transition-state theory on HSE06-D3(BJ)//r2SCAN+rVV10 with a CCSD(T) cluster correction run on SiO2 (amorphous, free surface OH: 1.4 nm⁻²), etch step (*O)SiF3 + H2O(g) → *OH + SiF3(OH)(g) (H2O breaking the last Si-O back bond; once the site has reacted with 2 HF), at the Si that starts bonded to F at 1.56, F at 1.57, F at 1.58 and O at 1.59 Å, whose 1.59 Å bond breaks, 1.45 nm² cell (remark: r2SCAN+rVV10 missed its lab check on barriers; a higher saddle may lie on the way; one patch of a glass that a learned potential made; one site of one small amorphous model; the surface is metastable, as it has a lower form) finished: log10 of the forward rate per vacant site (s⁻¹) from the gas at a reactant partial pressure of 1 Torr and 25 °C = -10.4, log10 of the forward rate per vacant site (s⁻¹) from the gas at a reactant partial pressure of 1 Torr and 250 °C = -5.4, log10 of the forward rate per vacant site (s⁻¹) from the gas at a reactant partial pressure of 1 Torr and 600 °C = -2.6, log10 k (k in s⁻¹, reaction from the adsorbed state, 25 °C) = -7.8, log10 k (k in s⁻¹, reaction from the adsorbed state, 250 °C) = 0.5, log10 k (k in s⁻¹, reaction from the adsorbed state, 600 °C) = 4.9